First-principles data

At the PET-OMat-S (machine-learned potential) level, GaIn7NSb7 in Cm, monoclinic shows a Hill shear modulus of 17.75 GPa and a Young's modulus E in the Hill approximation of 46.11 GPa.
According to rev-vdW-DF2, h-BN (external pressure of 2 GPa) has a unit-cell parameter a of 2.505 Å, a cell parameter along the c axis of 6.268 Å, a density of 2.419 g/cc and a mean nearest-neighbour distance of 1.446 Å. In experiments on BN (hexagonal (B12), P63/mmc) at ambient pressure, a = 2.51, c = 6.7 Å. In experiments on BN (hexagonal, P63/mmc) at ambient pressure, the density is 2.27 g/cm³ (ceramic, sintered).